Calculated properties

vdW-DF-cx run on trigonal Mg3RuZn8 (P3m1, no. 156), neutral vacancy on the Zn sublattice (V_Zn) (site 1 of 4), 36-atom supercell, referenced to the pure elements (remark: doubtful: it includes the strain energy of another functional's geometry) finished: formation enthalpy = 1.18 eV
r2SCAN run on monoclinic ordered Sn0.3125Ge0.5625Si0.125 (Cm, no. 8), neutral vacancy on the Sn sublattice (V_Sn) (site 2 of 5), 48-atom supercell finished: D(E) averaged from about 0.4 eV below to about 0.4 eV above E_F = 0.154 states/eV per atom
rVV10 run on Zr2TaS5Te (Cm) finished: ΔE_f = -1.33 eV/atom
HSE06 run on cubic ordered Hf0.5Zr0.5V2 (F-43m, no. 216), substitutional Ti impurity at the Hf site (Ti_Hf), 1/4 substitution finished: D(E) averaged from about 0.4 eV below to about 0.4 eV above E_F = 1.419 states/eV per atom
vdW-DF-cx run on hexagonal LaPtAs (P6_3/mmc, no. 194), substitutional Zn impurity at the As site (Zn_As), 1/12 substitution finished: D(E) averaged from about 0.4 eV below to about 0.4 eV above E_F = 0.355 states/eV per atom
PBEsol run on monoclinic Li2ThTl2S4 (C2/m, no. 12), neutral vacancy on the Th sublattice (V_Th), 36-atom supercell, referenced to the pure elements finished: formation enthalpy = 8.05 eV
LDA run on cubic MgScRhPt (F-43m, no. 216) finished: D(E) averaged from about 0.2 eV below to about 0.2 eV above E_F = 0.481 states/eV per atom, average Fermi velocity = 4.261 10⁵ m/s
rVV10 run on trigonal Sb4AsTe7 (P-3m1, no. 164) finished: bulk modulus K = 37 GPa
r2SCAN-L run on tetragonal MoRu2Si (P4/mmm, no. 123) finished: calculated band-gap energy = 0.00 eV
MACE-MPA-0 (machine-learned potential) run on Ni8N (Fm-3m) finished: bulk modulus K = 222 GPa
SevenNet-l3i5 (machine-learned potential) run on orthorhombic HfTiSi (Pnma, no. 62), neutral native Ti interstitial (Ti_i), 24-atom supercell, referenced to the pure elements finished: formation enthalpy = 3.83 eV
vdW-DF-C09 run on tetragonal Hf4TiMoSi4 (P4/m, no. 83) (remark: doubtful: it includes the strain energy of another functional's geometry) finished: mixing enthalpy with respect to P4/m Hf5MoSi4 and P4/m Ti5MoSi4 = -11.59 meV/atom
revPBE0 run on Sn2TiO4 (P42/mbc), P substituting for Sn, 1 in 8 finished: calculated HOMO-LUMO energy gap ΔE_HL = 0.000 eV
PBEsol run on tetragonal Ge3O4 (P4_2/mbc, no. 135) finished: ΔE_f = -1.46 eV/atom
HSE06 run on EuZnSbF, thin (100)-oriented layer, ~8 Å thick finished: calculated band-gap energy = 0.97 eV
SevenNet-l3i5+D3(BJ) (machine-learned potential) run on rhombohedral Sr2CuO2Cl (R-3m, no. 166), substitutional F impurity at the O site (F_O), 1/8 substitution finished: substitution energy = 0.03 eV
BEEF-vdW run on monoclinic CrGaSe3 (P2_1/m, no. 11), isolated sheet, 2 layers thick finished: total magnetic moment per atom = 0.60 μB/atom
N12 run on orthorhombic ordered SnS0.5SeTe0.5 (110) (Imm2, no. 44), 16.3 Å thick film (remark: doubtful: it includes the strain energy of another functional's geometry) finished: γ_surf = 0.15 J m⁻²
HSE06 run on CsRbMgCrH6 (P3m1) finished: volume per atom = 17.0 A^3/atom
r2SCAN+SOC run on MgRh4Se8 (F-43m), (001) surface, 10.4 Å film finished: D(E) averaged from about 0.2 eV below to about 0.2 eV above E_F = 0.551 states/eV per atom
PBEsol run on tetragonal Sc4TiN5 (I4/mmm, no. 139), neutral vacancy on the Sc sublattice (V_Sc) (site 2 of 2), 50-atom supercell, referenced to the pure elements finished: formation enthalpy = 6.25 eV
r2SCAN+SOC run on L10 VIr (P4/mmm), Cd substituting for Ir, 1 in 16 (remark: doubtful: it includes the strain energy of another functional's geometry) finished: substitution energy = 1.68 eV
r2SCAN run on monoclinic ZrSnS3Se (Cm, no. 8) finished: D(E) averaged from about 0.4 eV below to about 0.4 eV above E_F = 0.119 states/eV per atom
HSE06 run on chalcopyrite CuGaSe2 (110), 7.9 Å thick film finished: calculated band-gap energy = 2.19 eV [experiment: bulk CuGaSe2 (chalcopyrite, I-42d): band gap = 1.68 eV (300 K)]